Calculations on YSi on β-Ga2O3(100) with r2SCAN with HSE06 band edges (remark: this method failed its lab check) yield an electron Schottky barrier of 0.14 eV and a hole Schottky barrier of 4.05 eV.
Calculations on In<sub>2</sub>AsP(001) with a ScPt<sub>3</sub> overlayer with r2SCAN with HSE06 band edges (remark: this method failed its lab check) yield an electron Schottky barrier of -0.04 eV and a hole Schottky barrier of 0.79 eV.
With r2SCAN with HSE06 band edges, we obtain for Si(110) with a Cr<sub>3</sub>Si overlayer, with segregated Er (remark: this method failed its lab check; 4f levels left out) an electron Schottky barrier of 0.23 eV and a hole Schottky barrier of 0.89 eV.
Calculations on AgTaO3/LaGaO3 on LaGaO3(001) with a dielectric-dependent hybrid + spin-orbit coupling (remark: this method failed a lab check: barrier for electrons) yield a CBO (LaGaO<sub>3</sub> relative to AgTaO<sub>3</sub>) of 1.854 eV.
With r2SCAN+rVV10 with HSE06 band edges, we obtain for Ti<sub>3</sub>Al(0001) (P6<sub>3</sub>/mmc)/SnWO<sub>4</sub>(010) (Pnna) (remark: this method failed a lab check: a barrier's change between two metals on one substrate) an electron Schottky barrier of -0.01 eV and a hole Schottky barrier of 1.79 eV.
Calculations on Si(100) (Fd-3m)/Pb<sub>2</sub>OClF(010) (Cmme) with r2SCAN+rVV10 with HSE06 band edges yield a VBO (Si relative to Pb<sub>2</sub>OClF) of 2.13 eV and a CBO (Si relative to Pb<sub>2</sub>OClF) of -0.09 eV.
With r2SCAN+rVV10 with HSE06 band edges, we obtain for F-43m SiGe(110) on I-42d CuInSe2(110) (remark: not checked against measurements) a VBO (SiGe relative to CuInSe<sub>2</sub>) of 0.41 eV and a CBO (SiGe relative to CuInSe<sub>2</sub>) of 0.68 eV.
With r2SCAN+rVV10 with HSE06 band edges, we obtain for Cu(111) on LiF(110) (rock salt structure) an electron Schottky barrier of 5.95 eV.
Calculations on the Ir(111)/1L-α-In<sub>2</sub>Se<sub>3</sub> (tetrahedral In down) junction with r2SCAN+rVV10 yield an unrelaxed work of separation W<sub>sep</sub> of 0.966 J m-2, a height of the monolayer above the substrate surface of 2.393 Å, a WF of the contact of 5.636 eV and a change in E<sub>vac</sub> after adding the 2D layer of 0.328 eV.
With r2SCAN+rVV10, we obtain for P4/mmm FeNi(100) on F-43m GaSb(110) a minimum atom–atom distance between film and substrate of 2.42 Å and an interface dipole of 0.03 eV.
Calculations on a Bi<sub>2</sub>Se<sub>3</sub>/phosphorene heterobilayer with r2SCAN+rVV10 with HSE06 band edges (remark: unreliable, as it has next to no gap; this method failed a lab check: barrier for holes) yield a VBO (phosphorene relative to Bi<sub>2</sub>Se<sub>3</sub>) of 0.887 eV.
With r2SCAN+rVV10, we obtain for HfO<sub>2</sub>(10-1) (P2<sub>1</sub>/c) on a Te<sub>2</sub>O<sub>5</sub>(001) (P2<sub>1</sub>) substrate a separation work of 1.29 J m-2, a minimum atom–atom distance between film and substrate of 1.94 Å and an interface dipole of -1.35 eV.